Compound; Space group; System; Functional; Result
orthorhombic Sn2ZrTiO6; Amm2, no. 38; (001) in-plane biaxial strain of +1.5%; GGA-PBE; V/N 14.4 Å³/atom
calomel (HgCl); -; under biaxial strain of +2% in the (100) plane, other dimensions fixed; HSE06@PBE; computed minimum direct band gap 3.650 eV